DFT results

## bare RuAl (110) substrate, surface Ru atom (bonded to H, 6 Al and 4 Ru; level with the adsorbate-free surface's top heavy atom) beside intact adsorbed (2,4-dimethylpentadienyl)(ethylcyclopentadienyl)ruthenium, coverage 1.00 per nm²
PBEsol ΔSCF on r2SCAN+rVV10 geometries results
remark: its lab check passed, but had no case like this; partly dissociated, with a bond stretched by over 18%
core-level Ru 3d5/2 binding-energy shift (relative to the substrate's own line): -0.18 eV

## bare TiN(100), Ru atom (bonded to 8 C) of intact adsorbed RuCpEt(CO)2, coverage 0.86 per nm²
PBEsol ΔSCF on r2SCAN+rVV10 geometries results
remark: not checked against measurements; less sure for a transition metal in a compound
core-level Ru 3d5/2 binding-energy shift (relative to Ru bonded to 8 C in gaseous RuCpEt(CO)2, after adding the adsorbate-free surface's work function): -3.22 eV